| crystal | symmetry | case | functional | remark | surface energy [J/m²] |
|---|---|---|---|---|---|
| Cs2In2As2O(010) surface | C2/m | 4.3 Å thick | AM05 | doubtful: it includes the strain energy of another functional's geometry | 0.39 |
| YMnGe(101) surface | P4/nmm | 10.3 Å thick | GGA-PBEsol | - | 1.62 |
| VSi2O6(001) surface | C2/c | 7.5 Å thick | CHGNet 0.3.0 (machine-learned potential) | - | 1.02 |
| YScInN3(010) surface | Pmmn | 7.1 Å thick | r²SCAN | - | 1.05 |